## gaseous GaMe2(OMe), name: methoxodimethylgallium
G0W0@ωB97X-D3(BJ)//ωB97X-D3(BJ) results
vertical ionization energy from occupied level 1 (counted from the HOMO, degenerate levels as one): 10.0 eV

## (101)-oriented alpha-cristobalite SiO$_{2}$ with a silanol number of 4.9 OH/nm2 (all single silanols), reaction O-Sc(C5H5)2* + H2O → O-Sc(C5H5)(OH)* + CpH (co-reactant's ligand exchange; following O-H* + ScCp3 → O-Sc(C5H5)2* + CpH; the grafted Sc is bonded to one O and one OH of the surface), 1.63 nm² supercell
HSE06-D3(BJ)//r2SCAN+rVV10 with a ωB97M-V cluster correction results
remark: not checked against measurements; includes a rearrangement of the surface
initial-state adsorption energy ΔE$_{ads}$ (negative if energetically favourable): -1.10 eV

## reaction Ti(N(CH3)2)3Cp(NH)* → Ti(HN(CH3)2)(N(CH3)2)2CpN* on N/Ti-terminated TiN(100)
RPBE//rev-vdW-DF2 results
remark: this method puts whole depositions too far uphill
reaction energy E$_{rxn}$, non-interacting separate adsorbates: -0.73 eV

## CH$_{3}$CCH$_{2}$_ads → CH$_{3}$CCH_ads + H_ads on aluminum-terminated Ni$_{2}$Al$_{3}$(10$\bar{1}$1)
harmonic transition-state theory on optB88-vdW//rev-vdW-DF2 results
remark: the same calculation in rev-vdW-DF2 missed its lab check on barriers
base-10 logarithm of the forward reaction rate constant in s⁻¹ at 200 °C: 8.5
base-10 logarithm of the forward reaction rate constant in s⁻¹ at 300 °C: 9.3
base-10 logarithm of the forward reaction rate constant in s⁻¹ at 400 °C: 9.9
log₁₀(k_−1/s⁻¹), reverse step, per site with θ = 1 for each reacting adsorbate, T = 300 °C: 4.2

## OH adsorbed on bare tetragonal SrTiO3(001), SrO-ended, coverage 0.83 per nm², intact
ωB97M-V//r2SCAN+rVV10 results
remark: not checked against measurements; the real surface's reconstruction is left out
adsorption energy (negative if bound): -1.55 eV

## F_O in low-density a-InGaZnO$_{4}$ (5.24 g/cm³)
DD-PBE0 results
remark: a learned potential made the glass; not checked against measurements; a lower hop is often missed; one hop doesn't show how mobile it is
SD of the lowest hop barrier over sites, F hopping at charge +1: 0.72 eV

## clean WC(0001) surface with tungsten termination, etch step CHF3(g) → CHF2 (on 3 W) + F (on 3 W) (CHF3 breaking its C-F bond), 0.88 nm² surface cell
transition-state theory on rev-vdW-DF2//r2SCAN+rVV10 results
remark: not checked against measurements
lg(r/s⁻¹) per free surface site at 25 °C, starting from the gas at a pressure of 1 Torr: -13.7
lg(r/s⁻¹) per free surface site at 250 °C, starting from the gas at a pressure of 1 Torr: -6.5
lg(r/s⁻¹) per free surface site at 600 °C, starting from the gas at a pressure of 1 Torr: -2.4
log10(k/s⁻¹) from the adsorbed state at 25 °C: -5.4
log10(k/s⁻¹) from the adsorbed state at 250 °C: 2.5

## gas-phase dissociation SbMe2(NEt2)⁺ → SbMe(NEt2)⁺ + CH3
ωB97M-V//ωB97X-D3(BJ) results
remark: not checked against measurements
E$_{diss}$ at 0 K: 1.62 eV